First-principles data

Crystal	Case	Functional	Remark	Ez in the film (+z along the out-of-plane polarization) [MV/cm]
hexagonal wurtzite GaN(0001) slab between the N-terminated (111) surfaces of two TaN electrodes shorted together	8 cation planes thick, rock-salt TaN strained to fit the film, abrupt single-domain model	PBEsol in Quantum ESPRESSO on r2SCAN+rVV10 geometries	not checked against measurements; an electrode reconstructed	-1.6
tetragonal-phase (P4mm) PbTiO3(001) with SrO-terminated SrIrO3(001) top and bottom contacts shorted together	17 cation planes thick, ending in TiO2, cubic perovskite SrIrO3 strained to fit the film, abrupt single-domain model	TASK on r2SCAN+rVV10 geometries	not checked against measurements; carriers spilled into the film in r2SCAN+rVV10, so barriers and fields reflect a pinned band edge, not the interface	-5.2
short-circuited Hf(0001)/wurtzite Al0.67Sc0.33N(0001)/Hf(0001) capacitor	8 cation planes thick, ordered alloy with zigzag chains of the rarer cation, hcp Hf strained to fit the film, single domain	RPBE on r2SCAN+rVV10 geometries	not checked against measurements; an interface reacted; a band edge is near the Fermi level in r2SCAN+rVV10, so carriers may spill into the film	4.0
a shorted capacitor of wurtzite Al0.67Sc0.33N (0001) between Al(111) electrodes	6 cation planes thick, ordered alloy with zigzag chains of the rarer cation, fcc Al strained to fit the film, abrupt single-domain model	r2SCAN+rVV10	not checked against measurements; the film is so thin that its interfaces distort its middle; an electrode reconstructed	1.6